We ran r2SCAN+rVV10, averaged at 300 K on SbO5SF (P21/c, no. 14) and found that its avg. m_h* is 5.10 m₀.